Calculated properties

orthorhombic WMo2Ru5 (Fmm2, orthorhombic), neutral interstitial B atom, periodic cell with 32 atoms; HSE; density of states within about 0.4 eV of the Fermi level: 0.550 states/eV per atom
trigonal Co2AlSi2 (P-3m1, trigonal), substitutional Li impurity at the Al site, 16.7% Li substitution; TM; density of states within about 0.4 eV of the Fermi level: 0.431 states/eV per atom
trigonal HgBiAs (P3m1, trigonal), neutral vacancy on the Hg sublattice, periodic cell with 27 atoms; r²SCAN; density of states within about 0.4 eV of the Fermi level: 0.218 states/eV per atom
Sc4IrNi2 (R-3m), neutral H interstitial, 28-atom cell; GGA-PBEsol; density of states within about 0.4 eV of the Fermi level: 0.617 states/eV per atom
monoclinic Ca3Pd8Au (Cm, monoclinic); r²SCAN; density of states within about 0.4 eV of the Fermi level: 0.536 states/eV per atom
tetragonal CoAgCu4 (P4mm, tetragonal); OFR2; density of states within about 0.4 eV of the Fermi level: 0.539 states/eV per atom; spin polarisation near the Fermi level: -43.30 %; largest spin moment on one atom: 1.678 μB
orthorhombic Nb5Ge3 (Fmmm, orthorhombic), substitutional Ir impurity at the Ge site (10-fold site), sublattice concentration 1/12; HSE12; density of states within about 0.4 eV of the Fermi level: 0.303 states/eV per atom
TiNiCuZn (F-43m), Fe substituting for Cu, 1 in 8; GGA-PBEsol; density of states within about 0.4 eV of the Fermi level: 0.669 states/eV per atom